Task: estimate the RPBE result for diffusion of the N vacancy along the Σ5 (001) twist grain boundary in rock-salt TiN (remark: not checked against measurements).
Answer: ΔE_m ([310]) 1.90 eV, ΔE_m ([-130]) 1.90 eV, lowest activation energy for migration along the boundary minus that in the bulk -1.42 eV and migration barrier in the easiest direction minus the bulk's, plus the segregation energy -2.37 eV